Simulation summary

Compound; Space group; Functional; Result
Ti4NbB6; Cmmm; r2SCAN meta-GGA; ⟨ε2^inter⟩ (800–2500 nm) 29
MgPtTe2; Immm; r2SCAN+rVV10; "electric field gradient Vzz at Mg -1.59 ×10²¹ V/m²; EFG asymmetry parameter η at the Mg site 0.58; Mg quadrupolar coupling constant CQ (absolute value) 7.65 MHz; frequency of the uppermost Mg NQR line 2.17 MHz; electric field gradient Vzz at Te -29.7 ×10²¹ V/m²; EFG asymmetry parameter η at the Te site 0.41"
MgTa2Ru3; P4/mmm; r2SCAN meta-GGA; "colour parameter L* 79; a* (CIELAB colour) -1; CIELAB b* 0.00; C* 1"
CoB; Pnma; r2SCAN meta-GGA; "reflectivity at 450 nm 51 %; reflectivity at 550 nm 59 %; reflectivity at 633 nm 61 %; reflectivity at 650 nm 60 %"
Ti6Ni2N; C2/m; r2SCAN meta-GGA; "reflectivity at 450 nm 46 %; reflectivity at 550 nm 52 %; reflectivity at 633 nm 58 %; reflectivity at 650 nm 59 %"
Sc2Ru; I4/mmm; r2SCAN meta-GGA; "number of 3d electrons per scandium atom in filled states 1.8; normalized first moment of the occupied Sc 3d projected density of states about EF -1.95 eV; number of 4d electrons per ruthenium atom in filled states 7.5; normalized first moment of the occupied Ru 4d projected density of states about EF -2.45 eV"
Sr2CuGa; P21/m; r2SCAN meta-GGA; "colour parameter L* 74; a* (CIELAB colour) 9; CIELAB b* 7; C* 12"
C4H6AgN3; I-42d; HSE06 hybrid DFT; "calculated direct gap Eg^dir 4.45 eV; bandgap calculated with spin–orbit coupling (SOC) 4.23 eV"